DFT results

B2 cobalt aluminide, Pt_Co defect, on 1 of 16 sublattice sites by r²SCAN → energy of substitution -0.6 eV
Pb5Sn2Se7 in C2/m, I substituting for Se (site 4 of 4), 1 in 14 by r²SCAN (remark: doubtful) → energy of substitution 0.6 eV
chalcopyrite cadmium tin arsenide in I-42d, Cu_Sn defect, on 1 of 8 sublattice sites by GGA-PBEsol → energy of substitution 1.6 eV
tungstenite (tungsten disulphide) in P63/mmc, Rh_W defect, on 1 of 8 sublattice sites by DFT-LDA (remark: doubtful: it includes the strain energy of another functional's geometry) → energy of substitution 4.0 eV
Cs2PdBi2 in C2/c, Rb_Cs defect (18-fold site), on 1 of 12 sublattice sites by MACE-MPA-0 (machine-learned potential) → energy of substitution 0.2 eV
Ti3Ni13 in P-6m2, Fe substituting for Ni (next to 8 Ni and 4 Ti), 1 in 39 by SevenNet-l3i5 (machine-learned potential) → energy of substitution 0.6 eV
2H-tantalum(IV) sulfide, I_S defect, on 1 of 16 sublattice sites by DFT-LDA (remark: doubtful: it includes the strain energy of another functional's geometry) → energy of substitution 0.3 eV
In4BiTe2 in I41/amd, Pb_Bi defect, on 1 of 4 sublattice sites by r²SCAN (remark: doubtful) → energy of substitution 0.1 eV
TiCuAl6 in P4/mmm, Mg_Ti defect, on 1 of 4 sublattice sites by GGA-PBEsol → energy of substitution 1.4 eV
TiNbAl2 in I-4m2, Sn_Al defect (site 1 of 2), on 1 of 18 sublattice sites by r²SCAN → energy of substitution 0.4 eV
SbTeBr in P3m1, S_Te defect, on 1 of 9 sublattice sites by rVV10 → energy of substitution -0.2 eV
La5AgPb3 in P63/mcm, Sr_La defect (14-fold site), on 1 of 20 sublattice sites by MACE-MPA-0 (machine-learned potential) → energy of substitution 0.2 eV
AgAlSe2O8 in C2/m, Ge_Al defect, on 1 of 4 sublattice sites by GGA-PBEsol → energy of substitution 5.0 eV
Sr2AlO3H in I4mm, Ga_Al defect, on 1 of 9 sublattice sites by PET-OMAD-S (machine-learned potential) → energy of substitution 2.9 eV
HfTiInN in P-3m1, Zr_Ti defect, on 1 of 8 sublattice sites by r²SCAN → energy of substitution 0.1 eV
Ta4MoSe10 in Cm, Bi substituting for Ta (site 3 of 4), 1 in 12 by PET-OMAD-S (machine-learned potential) (remark: doubtful: it includes the strain energy of another functional's geometry) → energy of substitution 3.6 eV